Computed values

* diamond (C): LDA theoretical smallest direct gap 5.543 eV [measured: smallest direct gap = 7.4 eV (diamond, 298 K)]